DFT results

Compound; Case; Functional; Remark; min(a_pc, b_pc, c_pc) [Å]; b_pc (a_pc ≤ b_pc ≤ c_pc) [Å]; Maximum pseudocubic lattice parameter [Å]
polar o-HfO2 with 6.25% of the cations replaced by Y and 1.56% of the O sites left vacant as compensation; ε_xx = ε_yy = -2% referred to the polar phase's (001) plane, this phase's own lowest-energy orientation, one SQS realization, Hf30Y2O63; DFT (r2SCAN); not checked against measurements; 4.945; 5.156; 5.282